First-principles data

According to r2SCAN on r2SCAN+rVV10 geometries, an isolated slab with 6 metal-atom layers built from bulk P21/c ZrO₂ in the (1̄11) orientation (2×1 cell, bare, doped with 2 Al for Zr and 1 O vacancy per 89 Å² cell, dopants in the middle layers) (remark: not checked against measurements) has an Al solution energy referenced to α-Al2O3 and m-ZrO₂ of 1.579 eV per Al and an absolute change in vacuum-level offset upon doping of 0.06 eV.